{"compound": "Y2Bi12PtRuO24", "space_group": "P1, #1", "method": "hybrid DFT (HSE06)", "calculated band gap [eV]": 1.7}
{"compound": "Mg3Be4Te7", "space_group": "P21, #4", "method": "hybrid DFT (HSE06)", "calculated band gap [eV]": 3.2}